Cs3VBr6 [R-3c] / r²SCAN+U+rVV10 / c-axis electron effective mass: 15 m_0